DFT results

Within optPBE-vdW, Ge2La2Lu2O (I4/mmm) (remark: doubtful: it includes the strain energy of another functional's geometry) is found to have a formation energy of -1.49 eV per atom.

Within DFT (PBEsol), C4HfNbSi2 (Pm) ((1,1) superlattice) is found to have a formation energy of -0.01 eV per atom.

As2CdPb (I-42d) was studied in PET-MAD-S 1.6 (machine-learned potential), where its formation energy equals -0.06 eV per atom.

Ru4SiV2Zn (P4/mmm) ((1,1) superlattice) was studied in MS2 (remark: doubtful: it includes the strain energy of another functional's geometry), where its formation energy equals -0.54 eV per atom.

Within DFT-LDA, Hf2Rh3RuZr2 (Amm2) ((1,1) superlattice) (remark: doubtful: it includes the strain energy of another functional's geometry) is found to have a formation energy of -0.80 eV per atom.

Mg2Pt3Ta (P4/mmm) was studied in PET-MAD-S 1.6 (machine-learned potential), where its formation energy equals -0.83 eV per atom.

Within r²SCAN+SOC, AgAuHfHgLi2 (Pm) ((1,1) superlattice) (remark: doubtful: it includes the strain energy of another functional's geometry) is found to have a formation energy of -0.20 eV per atom.

ordered Ba2Zn0.5Cd0.5 (P4/mmm) ((1,1) superlattice) was studied in HSE06 hybrid DFT (remark: doubtful: it includes the strain energy of another functional's geometry), where its formation energy equals -0.18 eV per atom.

ordered Hf0.5Ti0.5Nb2 (C2/m) ((2,2) superlattice) was studied in BLYP (remark: doubtful: it includes the strain energy of another functional's geometry), where its formation energy equals 0.05 eV per atom.

Within r2SCAN meta-GGA, Au8CuAgIn2 (Pmma) (2 + 2 superlattice) is found to have a formation energy of -0.09 eV per atom.

Within DFT (PBEsol), RhSSn (P2_1/c) is found to have a formation energy of -0.63 eV per atom.

BiSbSc2 (P3m1) ((2,2) superlattice) was studied in HSE06 hybrid DFT (remark: doubtful: it includes the strain energy of another functional's geometry), where its formation energy equals -1.00 eV per atom.

BaCs2Sb2Sr (Pmma) ((2,2) superlattice) was studied in HSE06 hybrid DFT, where its formation energy equals -0.90 eV per atom.

Ag4GeS2SiTe4 (Cm) ((1,1) superlattice) was studied in MS-B86bl (remark: doubtful: it includes the strain energy of another functional's geometry), where its formation energy equals -0.08 eV per atom.

Within DFT-LDA, CoFe2Ni (Pmmm) (remark: doubtful) is found to have a formation energy of 0.00 eV per atom.

AgCd2Li2 (P4/m) ((1,1) superlattice) was studied in HSE06 hybrid DFT (remark: doubtful: it includes the strain energy of another functional's geometry), where its formation energy equals -0.21 eV per atom.

Within DFT-LDA, BiTaO4 (bismuth tantalate) (I4_1/amd) (remark: doubtful: it includes the strain energy of another functional's geometry) is found to have a formation energy of -2.38 eV per atom.

Within r2SCAN meta-GGA, a nanosheet of NiTe (nickel(II) telluride) (remark: doubtful: it includes the strain energy of another functional's geometry) is found to have a formation energy of -0.12 eV per atom.

Ag4PtAu (P-3m1) (1 + 1 superlattice) was studied in PET-MAD-S 1.6 (machine-learned potential), where its formation energy equals -0.03 eV per atom.

LiCuAl2Se2S2 (C2) (1 + 1 superlattice) was studied in r²SCAN+D4 (remark: doubtful: it includes the strain energy of another functional's geometry), where its formation energy equals -1.13 eV per atom.

Within r²SCAN+rVV10, Ni3RuTaTi (R3m) (remark: doubtful: it includes the strain energy of another functional's geometry) is found to have a formation energy of -0.26 eV per atom.

Within r2SCAN meta-GGA, SbSnV2 (Pmmm) ((1,1) superlattice) is found to have a formation energy of -0.14 eV per atom.

Within DFT (PBEsol), GaGeSc2Ti2 (P4mm) ((1,1) superlattice) is found to have a formation energy of -0.61 eV per atom.

AlTe (P63/mmc) was studied in PET-OMat-S (machine-learned potential), where its formation energy equals -0.19 eV per atom.